Computed values

Compound  Symmetry  System  Method  Result
Ca₆In₂O  Fm3̄m  +1% biaxial strain in the (110) plane  PBEsol+D3(BJ)  density of states within about 0.2 eV of the Fermi energy 1.062 states/eV per atom
WAg  Pm-3m  at 6 GPa  DFT (LDA)  density of states within about 0.2 eV of the Fermi energy 1.189 states/eV per atom; mean carrier speed at the Fermi energy 3.870 10⁵ m/s
Nb₂Co₇  C2/m  -  PBEsol+SOC  density of states within about 0.2 eV of the Fermi energy 1.482 states/eV per atom; maximum local spin moment 0.936 μB; largest absolute orbital contribution to an atom's magnetic moment 0.052 μB
Bi2Te3-type In₂Te₃  -  +0.75% uniaxial strain along [11-20]  r2SCAN+D3(BJ)  density of states within about 0.2 eV of the Fermi energy 0.223 states/eV per atom; E(ε) − E(0) 0.317 meV per atom; σ_uniaxial (tensile > 0) 0.446 GPa
Zr4ZnSnC2  P-6m2  on the lattice of Ta4ZnSnC2  DFT (r2SCAN)  density of states within about 0.2 eV of the Fermi energy 0.572 states/eV per atom
PbSn2HgS4  Cmmm  -  DFT-PBEsol  density of states within about 0.2 eV of the Fermi energy 0.157 states/eV per atom
PtTa₂Te₅Se  Cm  -  optB86b-vdW  density of states within about 0.2 eV of the Fermi energy 0.237 states/eV per atom
Zr₄CoGa₃  Pmm2  -  DFT (LDA)  density of states within about 0.2 eV of the Fermi energy 0.722 states/eV per atom
Al3Sb2Se  Immm  -  SG4  density of states within about 0.2 eV of the Fermi energy 0.274 states/eV per atom
Fe4Ga3Si  Im-3m  -  MS2  density of states within about 0.2 eV of the Fermi energy 1.044 states/eV per atom; spin polarization around the Fermi energy -16.45 %; maximum local spin moment 1.417 μB
NiAu₂InBi  P3m1  on the lattice of PdAu2InBi  DFT-PBEsol  density of states within about 0.2 eV of the Fermi energy 0.581 states/eV per atom
La₃Ru₂Si₃  C2/m  -  hybrid DFT (HSE06)  density of states within about 0.2 eV of the Fermi energy 0.287 states/eV per atom
Zr₂CrAg  P4/mmm  -  DFT (r2SCAN)  density of states within about 0.2 eV of the Fermi energy 0.944 states/eV per atom; mean carrier speed at the Fermi energy 3.178 10⁵ m/s
Sr₄Cd₃Ga  Pmm2  -  DFT-PBEsol  density of states within about 0.2 eV of the Fermi energy 0.896 states/eV per atom; G_H 10.98 GPa; E_Hill 29.00 GPa; Poisson's ratio from the Hill-averaged bulk and shear moduli 0.320; v_L (polycrystal) 2.938 km s⁻¹; polycrystalline shear wave velocity 1.510 km s⁻¹
Cu₂NiSn₃  Cmmm  -  DFT (r2SCAN)  density of states within about 0.2 eV of the Fermi energy 0.403 states/eV per atom; G_H 35.45 GPa; E_Hill 94.76 GPa; Poisson's ratio from the Hill-averaged bulk and shear moduli 0.337; v_L (polycrystal) 4.185 km s⁻¹; polycrystalline shear wave velocity 2.077 km s⁻¹
SrMg2Hg2  I4/mmm  -  HISS  density of states within about 0.2 eV of the Fermi energy 0.481 states/eV per atom; elastic tensor component C11 30.08 GPa; elastic tensor component C12 44.13 GPa; elastic tensor component C13 34.37 GPa; elastic tensor component C33 61.23 GPa; elastic tensor component C44 24.53 GPa
TiSi₃NbC₅  P3m1  -  LAK  density of states within about 0.2 eV of the Fermi energy 0.282 states/eV per atom
Cr₃Ni  Cmmm  -  DFT-PBEsol  density of states within about 0.2 eV of the Fermi energy 0.961 states/eV per atom; mean carrier speed at the Fermi energy 3.203 10⁵ m/s; G_H 98.06 GPa; E_Hill 262.5 GPa; Poisson's ratio from the Hill-averaged bulk and shear moduli 0.339; v_L (polycrystal) 7.021 km s⁻¹
CsMg2Cu2As3  Pmmm  -  DFT-PBEsol  density of states within about 0.2 eV of the Fermi energy 0.452 states/eV per atom
TaMo₂S₃Se₃  Cm  +1.5% biaxial strain in the (001) plane  r2SCAN+D3(BJ)  density of states within about 0.2 eV of the Fermi energy 0.315 states/eV per atom; E(ε) − E(0) 3.051 meV per atom; direction-averaged in-plane stress σ_ip (positive for tension) 1.765 GPa
Y₃Ru₂Al  P4/mmm  on the lattice of Y3Ru2In  WC  density of states within about 0.2 eV of the Fermi energy 0.558 states/eV per atom
Hf5ZrZn2O2  Amm2  at 4 GPa  DFT (r2SCAN)  density of states within about 0.2 eV of the Fermi energy 0.545 states/eV per atom
HfPo  P6₃/mmc  -  LDA (VWN)+SOC  density of states within about 0.2 eV of the Fermi energy 0.611 states/eV per atom; mean carrier speed at the Fermi energy 2.273 10⁵ m/s
LaPtPb₂Si  I4mm  +2.4% uniaxial strain along [110]  hybrid DFT (HSE06)  density of states within about 0.2 eV of the Fermi energy 0.262 states/eV per atom